DFT results

formula & space group & system & functional & remark & result \\
\hline
antiperovskite Ba$_3$SnO & - & - & DFT (LDA) & - & compression modulus 45 GPa \\
Ti$_2$RhNiSb$_2$ & R3m & neutral missing Ti atom (VTi) (10-fold site), 24-atom supercell & DFT-r2SCAN & - & average outward movement of the atoms coordinating the defect site -0.001 Å; maximum host-atom displacement 0.111 Å \\
TiVW & P4/nmm & - & PET-OMAD-S (machine-learned potential) & - & single-crystal elastic constant C44 20.53 GPa; Poisson's ratio ν$_H$ in the Hill approximation 0.413; longitudinal sound speed in the polycrystalline material 4.321 km/s; polycrystalline transverse sound velocity 1.664 km/s; Debye temperature from elastic constants 228.1 K \\
ScCrAs2 & R-3m & (11-20) surface, 7.5 Å film & DFT-PBEsol & - & net magnetic moment μ 0.74 μB per atom \\
Mg2Rh2Zn & P4/mbm & (100) surface, 12.9 Å film & DFT-r2SCAN & - & average distance from each atom to its closest neighbor 2.540 Å; slab thickness between the outermost nuclei 11.73 Å; closest atom–atom distance 2.461 Å \\
Na$_2$PbGeCl$_6$ & R3 & - & DFT-HSE06 & - & calculated band gap 4.57 eV \\
LaAu7Zn5 & C2 & Cu substituting for Au (next to 9 Au, 1 La and 4 Zn), 1 in 14 & PET-OMat-S (machine-learned potential) & doubtful & energy of substitution 0.50 eV \\
Hf$_5$Ge$_3$ & P6$_3$/mcm & Sb atom occupying a Ge lattice site (SbGe), site fraction 1/12 & N12 & - & density of states N(E) averaged over approximately E$_F$ ± 0.4 eV 0.542 states/eV per atom \\
NbVO$_5$ & P4/nmm & (100) face, 16.9-Å-thick slab & DFT-HSE06 & - & ionization energy 8.44 eV \\
Ga$_3$B$_5$N$_7$As & R3m & Be atom occupying a B lattice site (BeB) (site 3 of 5), with 5% beryllium & rVV10 & doubtful: the cell isn't fully relaxed & density of states N(E) averaged over approximately E$_F$ ± 0.4 eV 0.102 states/eV per atom \\
NaBaSrO$_6$At & F$\bar{4}$3m & - & DFT-HSE06 & - & calculated band gap 2.94 eV \\
TiMn$_2$Sb & Fm$\bar{3}$m & neutral missing Mn atom (VMn), 32-atom supercell & DFT-PBEsol & - & density of states N(E) averaged over approximately E$_F$ ± 0.4 eV 0.837 states/eV per atom; spin polarization around the Fermi energy -53.44 %; total magnetic moment per cell 8.439 μ_B; maximum site-projected spin moment 1.511 μ_B \\
potassium lead tribromide & Cmcm & - & DFT-HSE06 & - & calculated band gap 3.68 eV \\
Hf$_4$Cu$_4$Ge$_2$Si$_2$Bi$_3$Sb & Fmm2 & - & DFT-PBEsol & - & density of states N(E) averaged over approximately E$_F$ ± 0.4 eV 0.281 states/eV per atom; ΔH$_{mix}$ relative to Hf$_2$Cu$_2$GeSiSb$_2$ (P$\bar{4}$m2) and Hf$_2$Cu$_2$GeSiBi$_2$ (P$\bar{4}$m2) 1.665 meV/atom \\
YAsS$_4$ & P$\bar{1}$ & sheet, 2L & HLE17 & - & ionization energy 8.15 eV \\
lead tetraborate & Pmn2$_1$ & S atom occupying an O lattice site (SO) (site 1 of 4), site fraction 1/28 & DFT (LDA) & - & calculated largest energy gap near the Fermi level 3.332 eV; calculated energy gap between occupied and unoccupied states 3.332 eV \\
Ag$_2$HgSnS$_2$Te$_2$ & C2 & Tl atom occupying a Hg lattice site (TlHg), site fraction 1/4 & WC & doubtful & total magnetic moment per cell 0.000 μ_B; maximum site-projected spin moment 0.000 μ_B \\
YTaN$_2$O & Ima2 & - & DFT-r2SCAN & doubtful: it includes the strain energy of another functional's geometry & ΔH$_f$ -2.18 eV atom⁻¹ \\
Zr$_2$AgAl$_2$ & P4/mbm & (100) face, 13.2-Å-thick slab & HISS & doubtful: it includes the strain energy of another functional's geometry & surface energy 1.99 J m⁻² \\
Ti$_3$Ta$_3$Si$_4$ & C2 & Sb atom occupying a Si lattice site (SbSi) (site 3 of 3), site fraction 1/12 & rev-vdW-DF2 & doubtful: it includes the strain energy of another functional's geometry & energy of substitution 2.35 eV \\
NaLiZnTe$_2$ & P3m1 & - & PET-MAD-S 1.6 (machine-learned potential) & - & compression modulus 27 GPa \\
Ru4Ni3 & C2/m & - & r2SCAN+rVV10 & - & density of states N(E) averaged over approximately E$_F$ ± 0.2 eV 1.033 states/eV per atom \\
CaMnIrGe$_2$ & I$\bar{4}$m2 & - & HSE12s & - & density of states N(E) averaged over approximately E$_F$ ± 0.4 eV 0.325 states/eV per atom; spin polarization around the Fermi energy 22.02 %; maximum site-projected spin moment 4.297 μ_B \\
MgCd2STe2 & P3m1 & - & PET-MAD-S 1.6+D3(BJ) (machine-learned potential) & - & average volume per atom 30.6 Å³/atom \\